| compound | symmetry | theory | result | measured |
|---|---|---|---|---|
| BiSn | R3m | DFT-HSE06 | ρ 7.21 g/cm³; energy above the convex hull of competing phases 50 meV/atom | - |
| Ti3Ni2Ga | Fd-3m | DFT-r2SCAN | ρ 6.45 g/cm³; energy above the convex hull of competing phases 29 meV/atom; cohesion energy 4.80 eV/atom; density of states at the Fermi level 0.73 per eV per atom | - |
| Al4N6ZnZr | Cm | DFT-r2SCAN | ρ 4.24 g/cm³; cohesion energy 5.59 eV/atom | - |
| NaPd3H | Amm2 | DFT-r2SCAN | ρ 8.67 g/cm³; energy above the convex hull of competing phases 31 meV/atom; density of states at the Fermi level 0.37 per eV per atom | - |
| MgAl2SiP4 | Cm | DFT-r2SCAN | ρ 2.31 g/cm³; cohesion energy 4.02 eV/atom | - |
| ordered In0.75Ga0.25S | Pm | r²SCAN+rVV10 | ρ 4.92 g/cm³; energy above the convex hull of competing phases 29 meV/atom; cohesion energy 3.60 eV/atom | - |
| Mo3Si4 | I4/mmm | DFT-PBEsol | ρ 7.00 g/cm³; energy above the convex hull of competing phases 26 meV/atom; density of states at the Fermi level 0.24 per eV per atom | - |
| bct tin | I4/mmm | r²SCAN+rVV10 | ρ 7.33 g/cm³; energy above the convex hull of competing phases 176 meV/atom; cohesion energy 3.24 eV/atom; density of states at the Fermi level 0.50 per eV per atom | Sn (I41/amd): cohesive energy = 3.12 eV per atom (sublimation energy); Sn (white tin, I41/amd): density = 7.3 g/cm³ (293 K) |